DFT results

When sinoite (disilicon dinitride oxide) is calculated with PBEsol, the distance from silicon to the furthest atom in its first coordination sphere is 1.734 angstrom.